First-principles data

Crystal & Space group & Case & Theory & Result \\
\hline
ThCr2Si2-type BaRu2As2 & I4/mmm & Zn substituting for As, 25% Zn & MS2 & N(E) within ~0.4 eV of EF 0.535 states/eV per atom \\
Ir4Pb3Ge & Pmm2 & - & DFT-r2SCAN & formation energy 0.10 eV atom⁻¹ \\